First-principles data

compound  symmetry  case  method  remark  calculated band gap [eV]
Hf₄ZrS₈Te₂  C2/m, monoclinic  isolated sheet, N = 2 layers  BEEF-vdW  doubtful: the gap is so narrow that the bands may be crossed or inverted  0.1